Simulation summary

The (107) surface of FeCo6 (space group I4/mmm) (slab: large) was studied in RPBE, where its energy of oxygen adsorption with the revised Perdew–Burke–Ernzerhof (RPBE) functional equals -0.33 eV. The (100) surface of CaPd4Sb2 (space group P42/mnm) (slab: large) was studied in RPBE, where its energy of oxygen adsorption with the revised Perdew–Burke–Ernzerhof (RPBE) functional equals 0.15 eV. Pd₃PtS₄ (space group P4₂/m) was studied in RPBE, where its energy of oxygen adsorption with the revised Perdew–Burke–Ernzerhof (RPBE) functional equals 1.38 eV and its ΔE_O* − ΔE_OH* from RPBE equals 0.91 eV. Within RPBE, Ti₅MnCo₆(010) (space group Cmmm) is found to have an energy of oxygen adsorption with the revised Perdew–Burke–Ernzerhof (RPBE) functional of -2.26 eV. Within RPBE, AcMg6Zn4 (space group P-6m2) is found to have an energy of oxygen adsorption with the revised Perdew–Burke–Ernzerhof (RPBE) functional of -2.31 eV. Within RPBE, the (101) surface of L10 CoPt (space group P4/mmm) is found to have an energy of oxygen adsorption with the revised Perdew–Burke–Ernzerhof (RPBE) functional of 0.655 eV. Within RPBE, the (001) surface of ScPd5Sn (space group P4/mmm) (slab: large) is found to have an energy of oxygen adsorption with the revised Perdew–Burke–Ernzerhof (RPBE) functional of 1.28 eV, a *OH adsorption energy ΔE from RPBE of 0.20 eV and a ΔE_O* − ΔE_OH* from RPBE of 1.07 eV. Within RPBE, CaRu₂As₂(001) (space group I4/mmm) is found to have an energy of oxygen adsorption with the revised Perdew–Burke–Ernzerhof (RPBE) functional of 0.21 eV, a *CO adsorption energy ΔE from RPBE of -0.41 eV and a ΔE_O* − ΔE_CO* from RPBE of 0.62 eV. Sc₂CoIn(102) (space group P4/mmm) was studied in RPBE, where its energy of oxygen adsorption with the revised Perdew–Burke–Ernzerhof (RPBE) functional equals -2.45 eV. Within RPBE, the (0001) surface of Nb4GaC3 (space group P63/mmc) (slab: large) is found to have an energy of oxygen adsorption with the revised Perdew–Burke–Ernzerhof (RPBE) functional of -1.843 eV. TiNb₂AlB₈(0001) (space group P6/mmm) was studied in RPBE, where its energy of oxygen adsorption with the revised Perdew–Burke–Ernzerhof (RPBE) functional equals -1.17 eV. C15b Laves phase CaMgNi₄(111) was studied in RPBE, where its energy of oxygen adsorption with the revised Perdew–Burke–Ernzerhof (RPBE) functional equals -0.83 eV, its *OH adsorption energy ΔE from RPBE equals -1.40 eV and its ΔE_O* − ΔE_OH* from RPBE equals 0.57 eV. The (130) surface of AgCuS (space group Cmcm) was studied in RPBE, where its energy of oxygen adsorption with the revised Perdew–Burke–Ernzerhof (RPBE) functional equals 2.26 eV, its *CO adsorption energy ΔE from RPBE equals -0.45 eV and its ΔE_O* − ΔE_CO* from RPBE equals 2.71 eV. Fe₂Al₃(001) (space group I4/mmm) was studied in RPBE, where its energy of oxygen adsorption with the revised Perdew–Burke–Ernzerhof (RPBE) functional equals -0.71 eV, its energy of carbon adsorption with the revised Perdew–Burke–Ernzerhof (RPBE) functional equals 2.73 eV and its DFT-RPBE ΔΔE_ads(C − O) equals 3.43 eV. Zr₅Sn₃N(101̄0) (space group P6₃/mcm) (slab: large) was studied in RPBE, where its energy of oxygen adsorption with the revised Perdew–Burke–Ernzerhof (RPBE) functional equals -2.311 eV. Within RPBE, the (110) surface of Sc2RhIn (space group P4/mmm) is found to have an energy of oxygen adsorption with the revised Perdew–Burke–Ernzerhof (RPBE) functional of -2.291 eV. Rh₆AgIn₅ (space group Cmmm) was studied in RPBE, where its energy of oxygen adsorption with the revised Perdew–Burke–Ernzerhof (RPBE) functional equals 1.12 eV, its *OOH adsorption energy ΔE from RPBE equals 3.67 eV and its ΔE_O* − ΔE_OOH* from RPBE equals -2.55 eV. Within RPBE, the (001) surface of GdCoSi (space group P4/nmm) is found to have an energy of oxygen adsorption with the revised Perdew–Burke–Ernzerhof (RPBE) functional of -1.52 eV, an energy of carbon adsorption with the revised Perdew–Burke–Ernzerhof (RPBE) functional of 2.43 eV and a DFT-RPBE ΔΔE_ads(C − O) of 3.949 eV. Within RPBE, Fe₃Rh₄Si(114) (space group I4/mmm) is found to have an energy of oxygen adsorption with the revised Perdew–Burke–Ernzerhof (RPBE) functional of -0.234 eV. 1T-platinum ditelluride(0001) (slab: large) was studied in RPBE, where its energy of oxygen adsorption with the revised Perdew–Burke–Ernzerhof (RPBE) functional equals 2.29 eV, its *CO adsorption energy ΔE from RPBE equals -0.01 eV and its ΔE_O* − ΔE_CO* from RPBE equals 2.30 eV. Within RPBE, Sc₂GeN(101̄0) (space group P6₃/mmc) is found to have an energy of oxygen adsorption with the revised Perdew–Burke–Ernzerhof (RPBE) functional of -1.344 eV. CeFe₄Al₈(100) (space group I4/mmm) was studied in RPBE, where its energy of oxygen adsorption with the revised Perdew–Burke–Ernzerhof (RPBE) functional equals -1.70 eV, its energy of nitrogen adsorption with the revised Perdew–Burke–Ernzerhof (RPBE) functional equals -1.45 eV and its DFT-RPBE ΔΔE_ads(N − O) equals 0.25 eV. TiIrSi (space group Pnma) was studied in RPBE, where its energy of oxygen adsorption with the revised Perdew–Burke–Ernzerhof (RPBE) functional equals -1.814 eV and its *OOH adsorption energy ΔE from RPBE equals 2.46 eV. ordered Zr₀.₇₅Ti₀.₂₅C(201) (space group Cmmm) was studied in RPBE, where its energy of oxygen adsorption with the revised Perdew–Burke–Ernzerhof (RPBE) functional equals -0.209 eV. GdCo₄B₄(001) (space group P4₂/nmc) was studied in RPBE, where its energy of oxygen adsorption with the revised Perdew–Burke–Ernzerhof (RPBE) functional equals -0.907 eV. The (001) surface of Mg3Pd7As4 (space group C2/m) was studied in RPBE, where its energy of oxygen adsorption with the revised Perdew–Burke–Ernzerhof (RPBE) functional equals 0.28 eV, its energy of carbon adsorption with the revised Perdew–Burke–Ernzerhof (RPBE) functional equals 3.44 eV and its DFT-RPBE ΔΔE_ads(C − O) equals 3.16 eV. Within RPBE, Cu₂SiTeSe₂(010) (space group Imm2) is found to have an energy of oxygen adsorption with the revised Perdew–Burke–Ernzerhof (RPBE) functional of 1.23 eV, a *CO adsorption energy ΔE from RPBE of -0.59 eV and a ΔE_O* − ΔE_CO* from RPBE of 1.82 eV. MgRh₂Ge(110) (space group Fm3̄m) was studied in RPBE, where its energy of oxygen adsorption with the revised Perdew–Burke–Ernzerhof (RPBE) functional equals 0.62 eV, its energy of nitrogen adsorption with the revised Perdew–Burke–Ernzerhof (RPBE) functional equals 0.73 eV and its DFT-RPBE ΔΔE_ads(N − O) equals 0.114 eV. Within RPBE, Mn₃Pd₅Sn₂(112̄0) (space group R3̄m) (slab: large) is found to have an energy of oxygen adsorption with the revised Perdew–Burke–Ernzerhof (RPBE) functional of -0.20 eV, a *CO adsorption energy ΔE from RPBE of -0.72 eV and a ΔE_O* − ΔE_CO* from RPBE of 0.52 eV. Within RPBE, the (0001) surface of Pt3Sn2OsTe6 (space group P-3m1) is found to have an energy of oxygen adsorption with the revised Perdew–Burke–Ernzerhof (RPBE) functional of 1.873 eV, a *OOH adsorption energy ΔE from RPBE of 3.68 eV and a ΔE_O* − ΔE_OOH* from RPBE of -1.81 eV. Within RPBE, the (100) surface of Nd4Ni3Ga (space group Pmm2) (slab: large) is found to have an energy of oxygen adsorption with the revised Perdew–Burke–Ernzerhof (RPBE) functional of -2.61 eV. Within RPBE, the (100) surface of ScTaGe (space group P4/nmm) (slab: large) is found to have an energy of oxygen adsorption with the revised Perdew–Burke–Ernzerhof (RPBE) functional of -3.379 eV.